Simulation summary

1. BaPdO₃ [P6₃mc]: TASK (remark: doubtful) directionally averaged hole effective mass (harmonic mean) 3.397 m_e
2. KCdCrBr₆ [P312]: GGA-PBEsol (remark: doubtful) directionally averaged hole effective mass (harmonic mean) 3.649 m_e
3. C8H6Cl2N2 [Pca21]: rVV10 directionally averaged hole effective mass (harmonic mean) 1.623 m_e
4. zirconium disulfide (ZrS₂) [P6₃mc], (0001)-plane biaxial strain: +1%, cell clamped out of plane: rev-vdW-DF2 directionally averaged hole effective mass (harmonic mean) 0.809 m_e, ΔE vs. the undeformed cell 2.025 meV per atom, mean biaxial stress (tension positive) 1.539 GPa
5. ordered LiTa₀.₇₅Nb₀.₂₅O₃ [Im-3m]: r2SCAN meta-GGA (remark: doubtful) directionally averaged hole effective mass (harmonic mean) 1.610 m_e
6. C₈H₂F₄O₄ [C2/m], under 4.5 GPa: DFT-LDA (remark: doubtful) directionally averaged hole effective mass (harmonic mean) 4.052 m_e
7. ordered Cd₀.₇₅Zn₀.₂₅Se [P-43m], lattice parameters set to Cd₃ZnS₄ values: MS-PBEl directionally averaged hole effective mass (harmonic mean) 0.246 m_e
8. ordered Ga₀.₈Al₀.₂P [R3m], +0.8% (0001) biaxial strain: r2SCAN meta-GGA directionally averaged hole effective mass (harmonic mean) 0.248 m_e
9. Mg₄CdHgS₆ [P1], lattice parameters set to Mg₄CdHgSe₆ values: HSE06 hybrid DFT (remark: doubtful) directionally averaged hole effective mass (harmonic mean) 0.617 m_e
10. Li₂MnSnSe₄ [I-4], (110)-plane biaxial strain: +3%, cell clamped out of plane: GGA-PBEsol directionally averaged hole effective mass (harmonic mean) 1.238 m_e, highest spin moment of any atom 4.157 Bohr magnetons, ΔE vs. the undeformed cell 9.773 meV per atom, mean biaxial stress (tension positive) 2.068 GPa
11. BaPtS₃ [P6₃/mmc]: GGA-PBEsol (remark: doubtful) directionally averaged hole effective mass (harmonic mean) 0.765 m_e
12. C₂₃H₁₂F₃NO₆Te₄ [P-1]: MS-B86bl directionally averaged hole effective mass (harmonic mean) 2.010 m_e
13. Bi₂Si₂O₇ [C2/m], (001)-plane biaxial strain: +1%, cell clamped out of plane: r2SCAN meta-GGA directionally averaged hole effective mass (harmonic mean) 0.920 m_e, ΔE vs. the undeformed cell 1.964 meV per atom, mean biaxial stress (tension positive) 2.690 GPa
14. Al2Ge2O7 [C2/c]: r2SCAN meta-GGA directionally averaged hole effective mass (harmonic mean) 4.687 m_e
15. Zn₂Ga₂N₂SO [Pm]: GGA-PBEsol (remark: doubtful: the gap is so narrow that the bands may be inverted) directionally averaged hole effective mass (harmonic mean) 0.306 m_e
16. C₂H₄N₂S₂ [P2₁/c], under 4 GPa: vdW-DF2 (remark: doubtful) directionally averaged hole effective mass (harmonic mean) 2.231 m_e
17. Rb2LiAuH6 [I4/mmm]: PBEsol+D3 directionally averaged hole effective mass (harmonic mean) 0.825 m_e
18. zinc antimonate (ZnSb₂O₆) [C2/m]: GGA-PBEsol (remark: doubtful) directionally averaged hole effective mass (harmonic mean) 1.446 m_e
19. Mn₄Si₇ [P-4c2], under uniaxial strain of +0.8% in the [001] direction: HISS (remark: doubtful) directionally averaged hole effective mass (harmonic mean) 1.074 m_e
20. calcium metaniobate (CaNb₂O₆) [C2/m]: MS-B86bl (remark: doubtful) directionally averaged hole effective mass (harmonic mean) 1.596 m_e
21. Ag₃TlTiS₄ [P-43m]: BEEF-vdW directionally averaged hole effective mass (harmonic mean) 0.832 m_e, VRH shear modulus G 5.23 GPa, VRH-averaged elastic modulus E 14.79 GPa, c11 46.32 GPa, c12 20.45 GPa
22. C₈H₁₀N₂ [P2₁/c], under 4 GPa: TASK directionally averaged hole effective mass (harmonic mean) 1.339 m_e
23. Cu3TaS3Te [R3m], +2% uniaxial strain along [1-100]: SCAN+rVV10 directionally averaged hole effective mass (harmonic mean) 0.656 m_e
24. LiLa2FeO6 [R-3]: r2SCAN meta-GGA (remark: not the ground state; doubtful) directionally averaged hole effective mass (harmonic mean) 1.512 m_e
25. C₃H₆O [P2₁/c], under 1.5 GPa: DFT-LDA directionally averaged hole effective mass (harmonic mean) 4.463 m_e
26. WSSe [P-6m2], (0001)-plane biaxial strain: +1%, cell clamped out of plane: GLLB-SC directionally averaged hole effective mass (harmonic mean) 0.751 m_e
27. FePTe [P2₁/c]: revTPSS (remark: doubtful) directionally averaged hole effective mass (harmonic mean) 1.023 m_e
28. HgBe2Te3 [Imm2]: SG4 directionally averaged hole effective mass (harmonic mean) 0.281 m_e, VRH shear modulus G 27.95 GPa, VRH-averaged elastic modulus E 71.43 GPa, Poisson's ratio from the Hill-averaged bulk and shear moduli 0.278, vL (polycrystal) 3.717 km s⁻¹
29. ordered Na₂Li₂Hf₀.₅Ti₀.₅O₄ [P-1]: SCAN (remark: doubtful) directionally averaged hole effective mass (harmonic mean) 1.370 m_e
30. KBe₄As₃ [P4/mmm]: r2SCAN meta-GGA directionally averaged hole effective mass (harmonic mean) 0.284 m_e
31. lanthanum tantalate (LaTaO₄) [Cmc2₁], under uniaxial strain of +3% in the [100] direction: r2SCAN meta-GGA (remark: doubtful) directionally averaged hole effective mass (harmonic mean) 2.575 m_e
32. Pb₃MoO₆ [C2/m]: r2SCAN meta-GGA directionally averaged hole effective mass (harmonic mean) 0.576 m_e